lead(II) bromide (PbBr2), isolated sheet; PET-OMAD-S (machine-learned potential); average two-dimensional elastic modulus E_2D: 12.56 N/m
MgSi2 [No. 164]; GGA-PBE; lowest optical phonon frequency at Γ (imaginary shown as negative): 115.6 cm-1
β-tridymite silicon dioxide, -3% uniaxial strain along [1-100], other dimensions held; Tersoff (force field); E_strained − E_unstrained: 7.356 meV per atom; uniaxial stress (+ tensile, − compressive): -4.310 GPa
PdAuBi8 [No. 21], -1% biaxial strain in the (100) plane; r²SCAN; DOS within ~0.2 eV of E_F: 0.563 states/eV per atom; E_strained − E_unstrained: 1.733 meV per atom; mean in-plane stress (negative in compression): -0.853 GPa
Mn4S2TeSe [P-6m2]; AM05 (remark: not the ground state); DOS within ~0.2 eV of E_F: 0.816 states/eV per atom; spin polarisation near the Fermi level: -4.81 %; maximum local spin moment: 3.574 μB
4H-zinc sulphide [No. 186]; Stillinger-Weber (force field); lowest optical phonon frequency at Γ (imaginary shown as negative): 56.66 cm-1
BaHg [No. 221]; PBE+D4; volume per atom: 35.6 Å^3/atom
SiGe3C4 [P-43m], -3% biaxial strain in the (111) plane; MACE-MPA-0 (machine-learned potential); E_strained − E_unstrained: 28.65 meV per atom; mean in-plane stress (negative in compression): -13.53 GPa